C substituting for Si at the coincidence interface of C54 TiSi2(001) with Si-terminated 3C-SiC(111), one solute atom per 0.59 nm², matched at 3:7 surface cells, rotated by 10.7°, SiC strained by 1.6% and 1%, with a the shortest axis and c the longest by r²SCAN (remark: not checked against measurements; an idealized interface, with no sites tried inside the SiC; includes a transfer of charge that parted faces wouldn't have) => E_seg at the SiC fracture surface vs. a bulk TiSi2 substitutional site (negative = bound) -0.99 eV
gas-phase dissociative electron attachment e⁻ + SiH3(OPh) → SiH2(OPh) + H⁻ by PBE0-D3(BJ)//ωB97X-D3(BJ) (remark: not checked against measurements) => thermochemical threshold E_th(0 K) 3.14 eV
isolated Ag atom on a suspended pristine 1H-MoSe2 monolayer by rev-vdW-DF2 on r2SCAN+rVV10 geometries (remark: not checked against measurements) => out-of-plane migration barrier through the layer from the landing site 4.17 eV
tetragonal (P42/nmc) HfO2 with Yb on 6.25% of the cation sites and compensating vacancies on 1.56% of the O sites, stress-free, one quasi-random Hf30Yb2O63 cell by HSE06 (remark: not checked against measurements; the tetragonal cell is distorted, and is tetragonal only on average) => short lattice constant of the pseudocubic cell 5.077 Å, intermediate edge length of the pseudocubic cell 5.098 Å, long-axis lattice parameter of the pseudocubic cell 5.175 Å
an intermediate of the gas-phase ligand exchange MoF6 + AlCl3 → MoClF5 + AlCl2F, singlet, with both the old and the new bonds by PW6B95-D3(BJ)//ωB97X-D3(BJ) (remark: not checked against measurements) => H_rel (298 K, separated reactants as zero) -48.1 kJ/mol
the gas-phase reaction Ru(allyl)2(cod) → Ru(allyl)2 + cod, cod: 1,5-cyclooctadiene by ωB97M-V//PBE0-D3(BJ) (remark: not checked against measurements; unsure, as CCSD(T) disagrees; a ground state's spin is unsure) => bond dissociation enthalpy at 298 K 230.5 kJ/mol, Gibbs free energy of reaction at 298 K and 1 bar 160 kJ/mol, Gibbs free energy of reaction at 500 K and 1 bar 114 kJ/mol, Gibbs free energy of reaction at 700 K and 1 bar 68 kJ/mol
SiO2-covered Si(110), Si atom (bonded to 4 O at 1.57 to 1.81 Å; 0.0 Å from the defect's centre; 4.0 Å into the amorphous SiO2 from the interface) at a Si dangling bond (backed by three O) (charge +1; 4.0 Å into the amorphous SiO2 from the interface) in a stack by r2SCAN ΔSCF on HSE06 geometries (remark: atoms' shifts narrowly missed their lab check; one small model of the interface; atoms move off their sites; a final state kept from drawing electrons into an empty level; the frozen core made Si's shifts 12% too large in test molecules; includes this model's interface dipole) => Si 2p core-level shift relative to the mean binding energy inside defect-free Si 5.31 eV
CH3CCH on the (110) surface of molybdenum by rev-vdW-DF2 (remark: this method missed its lab check) => binding energy to the surface (negative if bound) -4.03 eV, formation energy referenced to gas-phase CH4 and H2 0.81 eV